With rev-vdW-DF2, we obtain for the reaction NiCl2* → NiCl* + Cl* on Al/Ni-terminated NiAl(110) precovered with 3.2 CH3CH(CH2)CH3 per nm² (0.94 nm² cell) (remark: this method missed its lab check on clean surfaces' barriers; it may split as it lands) an intrinsic activation energy of the surface step, from the adsorbed reactant of 0.40 eV. With HISS, we obtain for the O_N substitutional at an N dangling-bond site with two Ga and one Al neighbour, near a Si3N4/polar-face Al0.25Ga0.75N interface (1.1 Å inside Al0.25Ga0.75N from interface 2, Si3N4/Al0.25Ga0.75N on the (000-1) N face) (remark: one site in one model; shallow levels aren't counted) a charge state with the lowest formation energy at every Fermi level in the Al0.25Ga0.75N gap of 0.00 e. With HSE06-D3(BJ)//r2SCAN+rVV10, we obtain for the etch step (*Si)(*SiH)2SiH + Br(g) → (*Si)(*SiH)2Si• + HBr(g) (Br• taking H) on H-Si(110) surface with each top Si atom singly terminated (1.25 nm² supercell) (remark: this method missed its lab check on barriers; no saddle was found; semilocal DFT tends to lower or remove radicals' barriers) an overall energy barrier (largest increase from any state to a subsequent one, including desorption) of 0.32 eV. With rev-vdW-DF2, we obtain for the reaction Mo(cyclo[CCHCHCHCH])* → Mo* + cyclo[CCHCHCHCH]* on Si-terminated hexagonal MoSi2(10-11) (remark: this method missed its lab check; DFT didn't follow the whole path) an intrinsic activation energy of the surface step, from the adsorbed reactant of 2.15 eV. Calculations on a nitrogen-on-tellurium substitution in ZnTe (zinc telluride) (defect charge of -1) with DFT-HSE06 yield a shortest N–Zn distance around N (×4) of 2.00 Å and a force constant k of the N–Zn stretch (4 nearest Zn atoms) of 6.0 eV/Å². With a mean-field microkinetic model on r2SCAN+rVV10//rev-vdW-DF2 (worse than guessing on published processes), we obtain for thermal ALD of ZrSi2 onto the Si-terminated ZrSi2(021) substrate (c < a < b axis convention) from ZrI4, then SiH3CH3 (doses: 10 Pa for 2 s then 100 Pa for 10 s, with 5 s purges) (remark: this model missed its lab check; saturation is unsure, as dense layers rebuild the surface; no growth of ZrSi2, with solid C favoured; that may be false, as this functional puts deposition too far uphill; not yet steady) a net growth per cycle (GPC) of Si at 400 °C of 0.020 atoms/nm² and a net growth per cycle (GPC) of Zr at 400 °C of 0.0099 atoms/nm². With LC-ωPBE-D3(BJ)/SMD//B3LYP-D4, we obtain for the attack of H2PO4⁻ in water that splits the Si–O bond of the anionic borosilicate glass model cluster [Si(OH)3–OB(OH)3]⁻ (3 extra explicit H2O, [etchant] = 1 M, associative pathway) (remark: this method missed its lab check; continuum solvation is poor at so high a charge) a complexation free energy at 25 °C (reactant complex minus separated reactants) of -4.9 kJ mol⁻¹, a G_rel of the Si–O bond-forming, H-transfer transition state TS1 (25 °C, zero at separated reactants) of 44.8 kJ mol⁻¹, a Gibbs energy of the addition intermediate at 25 °C measured from the isolated reactants of 33.3 kJ mol⁻¹, a Gibbs free energy of TS2 (Si–O bond cleavage) relative to the separated reactants at 25 °C of 35.5 kJ mol⁻¹ and a Gibbs free energy of the product complex relative to the separated reactants at 25 °C of 9.3 kJ mol⁻¹. Calculations on hydrogen interstitial (H_i) in amorphous In-Mg oxide with In:Mg = 5:1 with HISS + transition-state theory with r2SCAN prefactors (remark: a learned potential made the glass; the activation energy is too high, to judge by measurements on In-Ga-Zn oxides) yield an inter-sample standard deviation of the diffusivity activation energy, charge state +1, between 100 and 400 °C of 0.20 eV. Calculations on an O atom (bonded to 2 In, 1 Ga and 1 Zn; 2.52 Å from the defect) at an O vacancy holding one H (charge -1; as H on metal; the missing O was bonded to 1 In, 2 Ga and 1 Zn; nearest metals Zn at 1.9 Å, Ga at 1.9 Å, In at 2.5 Å, Ga at 2.9 Å and Ga at 3.1 Å) in amorphous InGaZnO4 with DFT-r2SCAN (remark: not checked against measurements; a learned potential made the glass; it may ionize in a larger cell; metals trap two of the electrons, and in HSE06 such forms are almost never as stable as charge +1; includes a lasting rearrangement of the glass; without the cell's charged background, about 0.2 eV higher per unit of positive charge; with the core hole its sign may differ) yield an initial-state O 1s core-level shift (CLS) from the mean O binding energy in the defect-free film of -0.21 eV and an initial-state chemical shift of the O 1s XPS binding energy from the same atom's defect-free value of -0.01 eV. Calculations on aqueous-phase scission of the indium–phosphorus bond in In(OH)2(H2O)-PH2 (a molecular model for InP) by HF (no additional explicit waters, 1 M etchant, path with the incoming group binding the metal first) with ωB97M-V/C-PCM//B3LYP-D4 (remark: this method missed its lab check; the change with temperature is unreliable; the metal has fewer neighbors than in many solids, so may react far more easily than its film; the metal may hold too few waters; ωB97M-V's barriers on metals are below measured ones) yield a log10 of the Eyring rate constant per bond (s⁻¹) at 80 °C and 1 M etchant of -5.4. With DD-PBE0 on HSE06 geometries, we obtain for the scandium–silicon complex (Sc_Si–Si_C) in 4H-silicon carbide [P63mc] (4H polytype, charge 0, spin 1/2, on the quasi-cubic site of C and the quasi-cubic site of Si, about C3v symmetry, nucleus: C with 4 Si at 1.86 to 1.89 Å, 3.18 Å from the atom with the most spin, mean of 6 alike) a ¹³C Fermi contact term a of -1.20 MHz, a dipolar ¹³C hyperfine coupling constant T (A∥ = a_iso + 2T) of -0.20 MHz and a net unpaired spin inside the atomic Voronoi polyhedron of -0.001 electrons. Calculations on the zinc–vacancy complex (Zn_Ga–V_As) in GaAs (gallium arsenide) (charge +1, spin 1/2, about Cs symmetry, nucleus: As with 4 Ga at 2.45 to 2.47 Å, 2.45 Å from the atom with the most spin) with PBEsol on HSE06 geometries (remark: this charge is never the stable one; the isotropic part lacks core polarization; in a test radical the isotropic part was over 25% off the all-electron value) yield an A_iso(⁷⁵As) of 23.8 MHz and a ⁷⁵As anisotropic hyperfine constant b (A∥ = a + 2b) of 13.2 MHz. Calculations on a molybdenum-on-gallium substitution in GaN (gallium nitride) (charge +1, spin 1, about C3v symmetry, nucleus: Ga with 4 N at 1.93 to 1.99 Å, 3.17 Å from the atom with the most spin, mean of 3 alike) with DFT-HSE06 (remark: the isotropic part lacks core polarization) yield a smallest-magnitude principal value of the ⁶⁹Ga hyperfine tensor of 46.3 MHz, an intermediate-magnitude principal value of the ⁶⁹Ga hyperfine tensor of 46.8 MHz and a ⁶⁹Ga principal hyperfine coupling constant (largest in magnitude) of 54.4 MHz. Calculations on an O atom (neighbours Zn at 2.04 Å (which has 5 O), In at 2.11 Å (6 O), In at 2.18 Å (3 O), In at 2.23 Å (6 O); 3.4 Å from the defect) at an O vacancy (charge 0; the missing O was bonded to 2 In and 2 Zn; nearest metals In at 1.4 Å, Zn at 1.7 Å, In at 2.6 Å, Zn at 2.7 Å and Zn at 3.0 Å) in amorphous In-Zn oxide (In:Zn = 1:1) (1 eV broadening, energy scale calibrated to ZnO's measured peak) with r2SCAN with half a core hole (remark: not checked against measurements; a learned potential made the glass; it may ionize in a larger cell) yield an O K-edge absorption intensity at the top of peak 1 of 2 (as a cross section) of 1.15 Mb and an O K-edge absorption cross section at the 2nd of 2 peaks of 0.89 Mb. With r2SCAN ΔSCF on r2SCAN+rVV10 geometries, we obtain for a surface Al atom (bonded to 6 Ru and 4 Al, and to Mg of the adsorbate; 0.1 Å below the adsorbate-free surface's top heavy atom; one of 2 alike) beside intact adsorbed MgCp2 on bare RuAl(110) (coverage 1.00 per nm²) (remark: its lab check passed, but had no case like this; partly dissociated, with a bond stretched by over 18%; at best metastable, as a reacted form is lower) an Al 2p3/2 CLS relative to the substrate component of 0.22 eV, an Al 2p3/2 core-level shift excluding final-state screening, relative to the same line of the substrate of 0.43 eV and a final-state contribution to the Al 2p3/2 core-level shift relative to the substrate peak of -0.21 eV. Calculations on the Ruddlesden–Popper (RP) compound Ba5Ti4O13 (stress-free, space group Fmm2, the ideal Ruddlesden-Popper cell's axes a ≤ b) with DFT (LDA) (remark: not checked against measurements) yield an average polar shift of Ti in the a direction of 0.067 Å, an avg. Ti polar shift ∥ b of 0.067 Å and an average polar shift of Ti in the c direction of 0.000 Å.